Simulation summary

compound & system & functional & remark & result \\
\hline
one C atom on free-standing graphene with a V_6 pore whose 6 edge carbons are each capped by one H & - & HSE06-D3(BJ) on r2SCAN+rVV10 geometries & r2SCAN+rVV10 missed the one such barrier measured; a lower site may be missing; only between two bound sites, not for getting free; leaving the opening costs more; changing places with one of the sheet's atoms may be far easier; partly strain, at r2SCAN+rVV10's lattice constant & activation energy for crossing the sheet from the site where it lands 1.85 eV \\
one Pt atom on free-standing pristine monolayer 1H-WSe2, at 4% biaxial tension & - & HSE06+rVV10 on r2SCAN+rVV10 geometries & not checked against measurements; the top is a crossing of two electronic states; a trap on the path costs more to leave; assumes that the spin changes freely & permeation barrier across the sheet, referenced to the landing site 1.03 eV \\
Ti on free-standing pristine 1L 1H-WSe2 under +2% biaxial strain (tensile) & - & RPBE on r2SCAN+rVV10 geometries & not checked against measurements; a trap on the path costs more to leave; assumes that the spin changes freely & permeation barrier across the sheet, referenced to the landing site 0.36 eV \\
lone F atom on freestanding monolayer h-BN hosting a 21.8° tilt boundary of 5–7 rings with homonuclear N–N bonds & faces of the relaxed defect differ, and one is labelled the upper face & r2SCAN+rVV10 & r2SCAN+rVV10 missed the one such barrier measured; bonds of the sheet break open; the atom probably desorbs more easily than it passes & penetration barrier from the landing site, approaching from above 4.04 eV; ΔE‡ for passage from below, landing-site reference 4.26 eV \\
one Cs atom on free-standing monolayer 1T-PtS2 with two S vacancies, one in each face and as close as they can be & - & rev-vdW-DF2 on r2SCAN+rVV10 geometries & not checked against measurements; the empty opening is metastable & permeation barrier across the sheet, referenced to the landing site 4.87 eV \\
one P atom on free-standing monolayer h-BN with a tetravacancy centred on a missing N (the N and its three neighbours) whose 6 edge atoms are O & - & r2SCAN+rVV10 & r2SCAN+rVV10 missed the one such barrier measured; the atom probably desorbs more easily than it passes; assumes that the spin changes freely & activation energy for crossing the sheet from the site where it lands 1.95 eV \\
one Ca atom on free-standing monolayer 1H-MoTe2 with one Mo vacancy & - & HSE06+rVV10 on r2SCAN+rVV10 geometries & not checked against measurements; a trap on the path costs more to leave; leaving the opening costs more & permeation barrier across the sheet, referenced to the landing site 0.46 eV \\
one Zr atom on free-standing monolayer 1H-MoS2 with O substituting both S atoms of one column & - & r2SCAN+rVV10 & not checked against measurements; assumes that the spin changes freely & permeation barrier across the sheet, referenced to the landing site 2.58 eV \\